## the reactant complex of the gas-phase ligand exchange HfHF3 + AlH3 → HfH2F2 + AlH2F, singlet
PW6B95-D3(BJ)//ωB97X-D3(BJ) results
remark: not checked against measurements
enthalpy relative to the separated reactants at 298 K: -143.8 kJ mol⁻¹

## the reactant complex of the gas-phase abstraction MoOCl3 + SiCl3 → MoOCl2 + SiCl4, triplet
PBE0-D3(BJ)//ωB97X-D3(BJ) results
remark: not checked against measurements
enthalpy relative to the separated reactants at 298 K: -55.0 kJ mol⁻¹

## product complex of the gas-phase protolysis Pt(MeCp)(CH3)3 + HBr → Pt(CH3)3Br + MeCpH, singlet; MeCpH: 1-methylcyclopentadiene
ωB97M-V//ωB97X-D3(BJ) results
remark: not checked against measurements
enthalpy relative to the separated reactants at 298 K: -46.0 kJ mol⁻¹

## pre-reactive complex for the protonolysis reaction Hf(CH3O)4 + CH3CH2OH → Hf(CH3CH2O)(CH3O)3 + CH3OH in the gas phase, singlet
PBE0-D3(BJ)//ωB97X-D3(BJ) results
remark: not checked against measurements
enthalpy relative to the separated reactants at 298 K: -50.0 kJ mol⁻¹

## reactant complex (RC) for the ligand-exchange reaction WH3Cl3 + AlH3 → WH4Cl2 + AlH2Cl in the gas phase, singlet
PW6B95-D3(BJ)//ωB97X-D3(BJ) results
remark: not checked against measurements
enthalpy relative to the separated reactants at 298 K: -125.8 kJ mol⁻¹

## product complex of the gas-phase protolysis InCp + PH3 → In(PH2) + CpH, singlet
ωB97M-V//ωB97X-D3(BJ) results
remark: not checked against measurements
enthalpy relative to the separated reactants at 298 K: 69.3 kJ mol⁻¹

## pre-reactive complex for the protonolysis reaction WBr5 + PH3 → W(PH2)Br4 + HBr in the gas phase, doublet
PBE0-D3(BJ)//ωB97X-D3(BJ) results
remark: not checked against measurements; strong spin-orbit coupling is left out
enthalpy relative to the separated reactants at 298 K: -83.8 kJ mol⁻¹

## reactant complex (RC) for the ligand-exchange reaction Mo(CH2CHCH2)4 + Al(CH3)3 → Mo(CH2CHCH2)3(CH3) + Al(CH2CHCH2)(CH3)2 in the gas phase, singlet
ωB97M-V//ωB97X-D3(BJ) results
remark: not checked against measurements
enthalpy relative to the separated reactants at 298 K: -35.3 kJ mol⁻¹